Q: What does vdW-DF2 give for substitutional Re on the Sc site in thortveitite-type Sc₂Si₂O₇ (sublattice concentration 1/8) (remark: doubtful: it includes the strain energy of another functional's geometry)?
A: The ΔE_sub is 8.79 eV.

Q: What does MACE-MPA-0 (machine-learned potential) give for substitutional Pd on the Co site (next to 4 Co and 8 Ni) in WCo₃Ni₄ (#139) (sublattice concentration 1/12)?
A: The ΔE_sub is 0.02 eV.

Q: What does r²SCAN give for substitutional Pb on the Cu site in Ba₂Cu₂SSe₂ (#12) (sublattice concentration 1/8)?
A: The ΔE_sub is 1.04 eV.

Q: What does r²SCAN give for substitutional C on the Ga site in GaSb (sublattice concentration 1/16)?
A: The ΔE_sub is 4.32 eV.

Q: What does r²SCAN give for substitutional Ga on the Zn site in ZnIr₂Te₄ (#141) (sublattice concentration 1/4)?
A: The ΔE_sub is 0.71 eV.

Q: What does r2SCAN+rVV10+SOC give for Si substituting for Al (site 3 of 4) in ScHf3Al8 (P3m1) (1 in 24) (remark: doubtful: it includes the strain energy of another functional's geometry)?
A: The ΔE_sub is 0.11 eV.

Task: estimate the GGA-PBEsol result for substitutional Ga on the Au site in Sc₂AuAg₃ (#99) (sublattice concentration 1/4) (remark: doubtful).
Answer: ΔE_sub 0.62 eV

Task: estimate the r²SCAN result for substitutional Au on the Co site in HfCo₂Al₅ (#139) (sublattice concentration 1/8).
Answer: ΔE_sub 0.71 eV

Task: estimate the mBEEF result for substitutional Si on the Sn site in alpha-SnO (sublattice concentration 1/16) (remark: doubtful: it includes the strain energy of another functional's geometry).
Answer: ΔE_sub 0.33 eV

Task: estimate the vdW-DF2 result for substitutional Nb on the Ta site in CuTa₂O₆ (#44) (sublattice concentration 1/8) (remark: doubtful: it includes the strain energy of another functional's geometry).
Answer: ΔE_sub 0.53 eV

Task: estimate the GGA-PBEsol result for substitutional Fe on the Si site in fluorite-type CoSi₂ (sublattice concentration 1/32).
Answer: ΔE_sub 1.21 eV

Q: What does WC give for substitutional Li on the Sc site in orthorhombic perovskite ScAlO₃ (sublattice concentration 1/8) (remark: doubtful: it includes the strain energy of another functional's geometry)?
A: The ΔE_sub is 8.31 eV.